First-principles data

When a surface Rh atom (bonded to 9 Rh, and to Co of the adsorbate; level with the adsorbate-free surface's top heavy atom; one of 3 alike) beside the adsorbed product of the step Co(C5H5)(CO)* → Co(C5H5)* + CO* (earlier: CoCp(CO)2 dissociates at its bond to CO) on uncovered (111) face of rhodium (coverage 1.01 per nm²) is calculated with r2SCAN on r2SCAN+rVV10 geometries (remark: may be in another magnetic state; the product may have lower forms), the Bader charge of Rh (ground state) is -0.10 e, the Bader charge of Rh (with the core hole, counting its charge) is -0.22 e and the range of the initial-state Rh 3d5/2 shifts over the like atoms (highest less lowest) is 0.06 eV.